{"formula": "Cu2AgAlS4", "sg": "I-42m", "xc": "PET-OMAD-S (machine-learned potential)", "formation energy per atom [eV per atom]": -0.5}
{"formula": "TlLiCd3O4", "sg": "Cm", "xc": "r2SCAN", "formation energy per atom [eV per atom]": -1.2}
{"formula": "K5PS", "sg": "P4/mmm", "xc": "SCAN", "formation energy per atom [eV per atom]": -0.7}
{"formula": "CsKHgO2", "sg": "I4mm", "xc": "r2SCAN", "formation energy per atom [eV per atom]": -1.1}